According to GGA-PBEsol, the Sc₄Pd₂AuIn (112̄0) surface (R3̄m) (7.1 Å slab) has a near-Fermi-level density of states (DOS, window half-width ≈ 0.2 eV) of 0.932 states/eV per atom. At the r2SCAN+SOC level, the Zr₂WGe₂ (100) surface (P4/mbm) (13.6 Å slab) shows a near-Fermi-level density of states (DOS, window half-width ≈ 0.2 eV) of 0.586 states/eV per atom. According to BEEF-vdW, VNbO₄ (Cmm2) has a near-Fermi-level density of states (DOS, window half-width ≈ 0.2 eV) of 0.512 states/eV per atom, a spin polarization near the Fermi level of 81.19 % and a maximum site-projected spin moment of 1.527 μB. At the SOGGA level, the NiS₂ (100) surface (Pnnm) (4.5 Å slab) shows a near-Fermi-level density of states (DOS, window half-width ≈ 0.2 eV) of 0.744 states/eV per atom. At the GGA-PBEsol level, the Cr₄Al (110) surface (I4/m) (13.6 Å slab) shows a near-Fermi-level density of states (DOS, window half-width ≈ 0.2 eV) of 0.652 states/eV per atom. At the HISS level, the ZrTiN (100) surface (Pmmn) (9.5 Å slab) shows a near-Fermi-level density of states (DOS, window half-width ≈ 0.2 eV) of 0.590 states/eV per atom. At the GGA-PBEsol level, the TiTaWRu (110) surface (P4mm) (8.9 Å slab) shows a near-Fermi-level density of states (DOS, window half-width ≈ 0.2 eV) of 0.875 states/eV per atom. At the GGA-PBEsol level, the Nb₃WCN₃ (112̄0) surface (P3m1) (7.3 Å slab) shows a near-Fermi-level density of states (DOS, window half-width ≈ 0.2 eV) of 0.564 states/eV per atom. At the GGA-PBEsol level, the Ag₃ZnIn₈ (111) surface (Pm3̄m) (7.5 Å slab) (remark: doubtful) shows a near-Fermi-level density of states (DOS, window half-width ≈ 0.2 eV) of 0.372 states/eV per atom. At the GGA-PBEsol level, the Cs₂WBr₆ (111) surface (Fm3̄m) (12.2 Å slab) shows a near-Fermi-level density of states (DOS, window half-width ≈ 0.2 eV) of 1.306 states/eV per atom. At the HISS level, the (110) surface of Rh4Cu (I4/m) (4.2 Å film) shows a near-Fermi-level density of states (DOS, window half-width ≈ 0.2 eV) of 0.868 states/eV per atom. According to GGA-PBEsol, Zr₂GaC (R3m) has a near-Fermi-level density of states (DOS, window half-width ≈ 0.2 eV) of 0.399 states/eV per atom, an average Fermi velocity of 4.165 10⁵ m/s, a Voigt–Reuss–Hill shear modulus of 87.20 GPa, a VRH Young's modulus of 215.0 GPa, a second-order elastic constant C11 of 271.8 GPa and a second-order elastic constant C12 of 78.34 GPa. At the DFT-LDA level, the WCr (001) surface (Imma) (8.5 Å slab) shows a near-Fermi-level density of states (DOS, window half-width ≈ 0.2 eV) of 1.025 states/eV per atom. At the GGA-PBEsol level, a (001) film of Ti3Zn2O (about 8 Å thick (on the ordered crystal's own axes), with Zr for the outermost Ti) shows a near-Fermi-level density of states (DOS, window half-width ≈ 0.2 eV) of 0.853 states/eV per atom. According to HSE, the La₄RuAu (010) surface (C2/c) (12.7 Å slab) has a near-Fermi-level density of states (DOS, window half-width ≈ 0.2 eV) of 0.812 states/eV per atom. At the GGA-PBEsol level, the TiW (110) surface (Cmme) (5.1 Å slab) shows a near-Fermi-level density of states (DOS, window half-width ≈ 0.2 eV) of 1.556 states/eV per atom. According to r²SCAN, the Co₄Pt₅Ni₄ (100) surface (I4/m) (9.4 Å slab) has a near-Fermi-level density of states (DOS, window half-width ≈ 0.2 eV) of 0.842 states/eV per atom, a spin polarization near the Fermi level of -62.30 % and a maximum site-projected spin moment of 2.305 μB. According to r2SCAN+D3(BJ)-ATM+SOC, the Sc₆Ru₅Ge (001) surface (Immm) (20.2 Å slab) has a near-Fermi-level density of states (DOS, window half-width ≈ 0.2 eV) of 0.607 states/eV per atom. At the GGA-PBEsol level, the (0001) surface of Ta5Mo2 (R-3m) (13.0 Å film) shows a near-Fermi-level density of states (DOS, window half-width ≈ 0.2 eV) of 1.144 states/eV per atom. According to GGA-PBEsol, an ultrathin sheet of Sn₂Te₃ (R3̄m) (3 layers thick) (remark: doubtful) has a near-Fermi-level density of states (DOS, window half-width ≈ 0.2 eV) of 0.520 states/eV per atom. According to HSE, the Sc₂SiSe (112̄0) surface (R3̄m) (7.6 Å slab) has a near-Fermi-level density of states (DOS, window half-width ≈ 0.2 eV) of 0.139 states/eV per atom. At the HSE12s+SOC level, the Ti₂RuAu (110) surface (P4/mmm) (4.3 Å slab) shows a near-Fermi-level density of states (DOS, window half-width ≈ 0.2 eV) of 0.816 states/eV per atom. According to TM, the (100) surface of CsCo2S2 (I4/mmm) (5.6 Å film) has a near-Fermi-level density of states (DOS, window half-width ≈ 0.2 eV) of 0.586 states/eV per atom, a spin polarization near the Fermi level of 4.38 % and a maximum site-projected spin moment of 0.309 μB. At the r²SCAN level, MgLaNi₂Ga₂ (P3̄m1) shows a near-Fermi-level density of states (DOS, window half-width ≈ 0.2 eV) of 0.569 states/eV per atom.